First-principles data

r2SCAN+U run on K2Cu3FeF12 (space group P1) finished: Fe local moment = 4.02 μ_B
r2SCAN+rVV10 run on Zn₃AsICl₂ (space group Pm) finished: mean Bader charge on zinc atoms = 0.82 e, mean Bader charge on arsenic atoms = -0.76 e, mean Bader charge on iodine atoms = -0.42 e, mean Bader charge on chlorine atoms = -0.63 e
r2SCAN+U run on BaMnF₆ (space group R-3m) finished: Ba 5p orbital occupancy per atom = 6.0, mean energy of the filled barium 5p states measured from the valence band edge = -8.62 eV, Mn 3d orbital occupancy per atom = 4.6, mean energy of the filled manganese 3d states measured from the valence band edge = -3.38 eV, F 2p orbital occupancy per atom = 5.6, mean energy of the filled fluorine 2p states measured from the valence band edge = -1.90 eV
DFT-r2SCAN run on Pt₂AgAu (space group R3m) (remark: metallic, and in good metals electrons carry most of the heat) finished: K/G = 3.68, longitudinal sound velocity = 3.83 km/s, transverse elastic wave velocity vt = 1.71 km/s, average speed of sound = 1.93 km/s, ΘD = 227 K, κ_min = 0.63 W/m·K